Simulation summary

formula & system & functional & remark & result \\
\hline
pristine Ru(0001) & reaction Hf(NMe2)4 → C8H23HfN4* + H* (by C-H scission; Hf(NMe2)4 = tetrakis(dimethylamido)hafnium) at a full inhibitor layer of aniline (bound by aniline → C6H6N* + ½ H2; 1.9 per nm²), 1.57 nm² cell & r²SCAN+rVV10 & - & Bader charge of the reacting Ru atom at the transition state -0.01 e; Bader charge of the reacting C atom at the transition state 0.52 e; Bader charge of the reacting H atom at the transition state -0.16 e \\
the gas-phase dissociative ionization e⁻ + styrene → Ph + C2H3⁺ + 2 e⁻ & - & PBE0-D3(BJ)//ωB97X-D3(BJ) & - & thermochemical threshold energy at 0 K 13.55 eV \\
Al-substituted 3C-SiC (F-43m, 0.926% of the Si sublattice, dopant concentration 4.5×10²⁰ cm⁻³) & periodic array of neutral dopants, at the undoped r2SCAN lattice, no spin-orbit coupling & r2SCAN & not checked against measurements & Fermi level below the valence band edge 0.057 eV; Fermi level below the conduction band edge 1.754 eV \\
NH$_2$/NH-terminated amorphous Si$_3$N$_4$ (4.3 NH$_2$/nm², 4.3 NH/nm²) & reaction N-H* + HfI4 → N-HfI3* + HI at a full inhibitor layer of butanal (bound by butanal → C4H8O*; 0.9 per nm²), 1.16 nm² cell & HSE06-D3(BJ)//r²SCAN+rVV10 & not checked against measurements; its edge-sharing tetrahedra may be unusually reactive; one patch of a glass that a learned potential made; the slab has a lower form & transition-state energy (relative to the separated reactants) -1.81 eV; activation barrier (from the adsorbed state) 0.54 eV; shift of the transition-state energy by the inhibitor (inhibited less uninhibited surface, each at its best site) 0.01 eV \\
gaseous MgBr(NH2) & name: amidobromomagnesium & PBE0-D3(BJ)//ωB97X-D3(BJ) & not checked against measurements & vertical ionization energy 9.01 eV; adiabatic ionization energy 8.79 eV; vertical electron affinity 0.29 eV; adiabatic electron affinity 0.77 eV; anion vertical detachment energy 1.48 eV \\
CH$_3$ on am-HfO$_2$ with a surface OH concentration of 6.7×10¹⁴ cm⁻² & coverage 0.84 per nm², intact & r²SCAN+rVV10 & one small patch, and a learned potential made the glass & shortest nonbonded distance from adsorbate C to surface H 2.19 Å; largest change in C-H bond length on adsorption 0.003 Å \\
monoclinic P21/c HfO$_2$ co-doped with Ca (6.25%) and Mo (6.25%) on the cation sublattice & stress-free, one quasi-random Hf28Ca2Mo2O64 cell & HSE06 on r²SCAN+rVV10 geometries & not checked against measurements & highest filled level relative to the polar Pca21 phase's (aligned at the anions) 0.01 eV; lowest empty level relative to the polar Pca21 phase's (aligned at the anions) -0.12 eV \\
amorphous In-Ga oxide (In:Ga = 1:1) & O atom (of a hydroxyl; neighbours In at 2.13 Å (which has 6 O), In at 2.13 Å (5 O); H at 0.982 Å; 0.98 Å from the defect) at interstitial H (charge +1; as a hydroxyl; nearest metals Ga at 2.4 Å, In at 2.7 Å, In at 2.8 Å, Ga at 3.1 Å and Ga at 3.3 Å), 1 eV broadening, energy scale calibrated to ZnO's measured peak & r²SCAN with half a core hole & such values missed their lab check; a learned potential made the glass & onset of the O K-edge absorption (where the cross-section reaches 0.25 Mb) 533.31 eV; centroid of the O K-edge absorption (over 528 to 548 eV) 540.04 eV; peak energy of the O K-edge absorption (1st of 3 peaks) 534.9 eV; peak energy of the O K-edge absorption (2nd of 3 peaks) 537.6 eV; peak energy of the O K-edge absorption (3rd of 3 peaks) 540.7 eV \\